Calculated properties

Within r2SCAN, S on C's site next to interstitial F in 4H-SiC (P63mc) (4H polytype, charge +1, on the C site with 4 Si at 1.88 to 1.90 Å) (remark: such values missed their lab check; the frozen core may make Si's shifts 10 to 20% too large) is found to have an initial-state Si 2p BE shift vs. pristine bulk (one atom, 1.8 Å from defect center) of 1.13 eV, an initial-state Si 2p BE shift vs. the perfect crystal (avg. of 2 atoms, 2.2 Å from defect center) of 1.02 eV, an initial-state Si 2p BE shift vs. the perfect crystal (avg. of 2 atoms, 2.8 Å from defect center) of 0.56 eV, an initial-state Si 2p BE shift vs. pristine bulk (one atom, 3.0 Å from defect center) of 0.46 eV and an initial-state Si 2p BE shift vs. pristine bulk (one atom, 3.2 Å from defect center) of 0.88 eV.
Within r²SCAN+rVV10, the reaction Ni(py)2* + 2 F* → Ni vacancy + NiF2(py)2(g) (py = pyridine) at a top Ni atom (originally bonded to 5 F) on (110)-oriented NiF₂ surface (1.20 nm² cell) (remark: not checked against measurements; a state may be metastable; a structure isn't fully relaxed; another spin state is close in energy) is found to have an etch product desorption energy of 5.14 eV.
Within HSE06, a nearest-neighbor Liᵢ–Vac(Ge) pair in diamond-cubic germanium (No. 227) (net spin 2 μB at charge -1 and 1 μB at charge -2) (remark: the spin is unsure; less sure for a partly filled level; depends on the cell's size) is found to have an E(−/2−) - E_VBM of 0.28 eV and an E_CBM - E(−/2−) of 0.52 eV.
A C atom (in C5HF6O2; bonded to 3 F and C; one of 2 alike) of reacted hexafluoroacetylacetone (enol) (split into C5HF6O2 (on Zn) and H (on O)) on adsorbate-free wurtzite-type ZnO(101̄0) (coverage 0.75 per nm²) was studied in r²SCAN ΔSCF on r²SCAN+rVV10 geometries (remark: not checked against measurements; other products may be lower), where its core-level shift of C 1s with respect to the C bonded to 3 F and C in gaseous hexafluoroacetylacetone, averaged over 2 such atoms equals -1.51 eV, its initial-state part of the C 1s shift (relative to C bonded to 3 F and C in gaseous Hhfac, a mean over 2 such atoms) equals -0.37 eV and its final-state (screening) part of the C 1s shift (relative to C bonded to 3 F and C in gaseous Hhfac, a mean over 2 such atoms) equals -1.14 eV.
Within r²SCAN with half a core hole, an O atom (neighbours Ga at 1.88 Å (which has 4 O), In at 2.04 Å (4 O), In at 2.19 Å (4 O); 3.09 Å from the defect) at an O vacancy (charge +2; the missing O was bonded to 1 In, 1 Ga and 1 Zn; nearest metals In at 2.4 Å, Zn at 2.5 Å, Ga at 3.0 Å, Ga at 3.4 Å and Zn at 3.8 Å) in amorphous InGaZnO4 of low density (4.75 g/cm³) (remark: such values missed their lab check; a learned potential made the glass; includes a lasting rearrangement of the glass) is found to have an oxygen K-edge absorption threshold shift ΔE relative to the same atom in the absence of the defect of -0.68 eV and an O K-edge XAS spectral centroid relative to that of the same atom in the absence of the defect of -0.07 eV.
Intact adsorbed HfCl4 on α-quartz SiO₂(101̄0) carrying 7.6 nm⁻² of vicinal silanols (coverage 0.76 per nm²) was studied in r²SCAN on r²SCAN+rVV10 geometries, where its ΔE_vac (adsorbate-covered minus adsorbate-free surface) equals 0.58 eV.
A nearest-neighbor N(O)–B(Si) pair in sinoite (disilicon dinitride oxide) (in its lowest form at each charge) was studied in DD-r²SCAN (remark: the supercell may bias an open shell's anisotropy; not checked against measurements), where its algebraically smallest eigenvalue of P_ij, the elastic dipole tensor, in the -1 charge state with E_F at the valence-band edge (positive if the crystal expands) equals -4.7 eV, its middle eigenvalue of the elastic dipole tensor, charge state -1, E_F at the valence band maximum (positive for lattice expansion) equals -3.7 eV and its elastic dipole tensor, max. principal value (q = -1, E_F at VBM, > 0 for expansion) equals -0.5 eV.
The etch step F2(g) → 2 F (together on its neighbour Si), with the surface's Ge-Si and Si-H parted, and Ge-H formed (the first reaction of F2 near the Ge-Si dimer bond of (*Si)2(*SiH)GeH) on H-terminated Si₀.₅Ge₀.₅(100)-(2×1) surface with one H per dimer atom (at a site where one Ge atom starts bonded to H at 1.54, Si at 2.40, Si at 2.41, Si at 2.44 Å, 1.22 nm² cell) was studied in r²SCAN+rVV10 (remark: not checked against measurements; one random arrangement of the alloy; other bonds change too), where its product energy with respect to the separated reactants equals -7.53 eV.